DFT results

Compound, Space group, Case, Method, Remark, ⁹¹Zr anisotropic hyperfine coupling constant b (A∥ = a + 2b) [MHz]
monoclinic ZrO2, -, "Cl-H pair (Cl_O–H_i), charge -1, spin 1/2, on the O site with 3 Zr at a mean 2.09 Å, about C1 symmetry, nucleus: Zr with 6 O at 2.04 to 2.38 Å, 1 H at 2.11 Å and 1 Cl at 2.73 Å, 3.56 Å from the atom with the most spin", DD-PBE0 on HSE06 geometries, "hardly checked against measurements for such a metal; the orbital term is left out, and may be large; the isotropic part lacks core polarization", 0.66
HfZrO4, Pc, "Si-O pair (Si_Hf–O_i), polar orthorhombic phase, Hf and Zr in alternate (001) planes, charge -1, spin 1/2, about C1 symmetry, nucleus: Zr with 8 O at 2.10 to 2.39 Å, 2.14 Å from the atom with the most spin", DD-PBE0 on HSE06 geometries, this charge is never the stable one; the isotropic part lacks core polarization, -0.42